Computed values

Formula & Symmetry & System & Functional & Remark & Result \\
\hline
Si2N2O & Cmc21 & Si-site Cr, -2 charge state, S = 2, near-C1 symmetry & HSE06 & - & integrated spin density summed over all Cr sites 3.62 electrons; integrated spin density summed over all N sites 0.18 electrons; integrated spin density summed over all O sites 0.10 electrons; integrated spin density summed over all Si sites 0.10 electrons \\
zincblende SiGe & F-43m & Si-site Cr, ordered alloy, -1 charge state, total spin 3/2, near-C3v symmetry & PBEsol on HSE06 geometries & may be spin-contaminated & integrated spin density summed over all Cr sites 3.05 electrons; integrated spin density summed over all Ge sites -0.23 electrons; integrated spin density summed over all Si sites 0.18 electrons \\
anatase TiO2 & I41/amd & Ti-site Cr, charge state -1, S = 3/2, approximately D2d symmetry & PBEsol on HSE06 geometries & - & integrated spin density summed over all Cr sites 2.61 electrons; integrated spin density summed over all O sites 0.14 electrons; integrated spin density summed over all Ti sites 0.25 electrons \\